First-principles data

r²SCAN+rVV10 run on Br6ClSeTa3 [P3m1] finished: DOS effective mass md* of the conduction band = 5.5 mₑ, effective DOS Nc (T = 300 K) = 3.3e+20 per cm³, energy difference between the first and second conduction bands = 0.94 eV, hole effective mass mh* = 7.9 mₑ, density-of-states mass md* for holes = 10 mₑ, VB effective density of states at 300 K = 8e+20 per cm³
DFT-r2SCAN run on ordered Hf3In0.5Al0.5 [P4/mmm] finished: width of the hyperbolic frequency range = 0.00 eV, average interband ε₂ between 800 and 2500 nm = 49
r²SCAN + SOC run on As2Ga2Sr [P2/m] finished: band gap Eg including spin-orbit coupling (r2SCAN) = 0.58 eV
r²SCAN+U run on AcMoO3 [Imma] finished: electron mass parallel to the b-axis = 0.40 mₑ, electron effective mass along a = 0.90 mₑ, electron effective mass along the c axis = 0.99 mₑ
r²SCAN shifted to the HSE06 gap run on Cd2F6Hg [P4_2/mnm] finished: ordinary refractive index at 589 nm = 1.59, refractive index for 589 nm light polarised parallel to the c-axis = 1.62
DFT-r2SCAN run on Ir3Li [Imm2] finished: Bader volume averaged over Li sites = 2.9 Å3, Bader volume averaged over Ir sites = 17.2 Å3
DFT-r2SCAN run on AgAl4Ge3Sr2 [P-4m2] finished: R(450 nm) = 55 %, R(550 nm) = 53 %, R(633 nm) = 53 %, R(650 nm) = 55 %
r²SCAN+rVV10 run on TaSe2 [R-3m] finished: bulk modulus = 42 GPa; vs experiment: TaSe2 (phase not stated): bulk modulus 44 GPa